r2SCAN+SOC run on MgNbPt2 (1 1 0) (P4/mmm), 4.0 Å thick (remark: doubtful: it includes the strain energy of another functional's geometry) finished: surface formation energy = 1.99 J m-2
HSE06 hybrid DFT run on Mn2FeAl3 (P4/mmm), (110) surface, 8.0 Å film (remark: doubtful: it includes the strain energy of another functional's geometry) finished: surface formation energy = 1.08 J m-2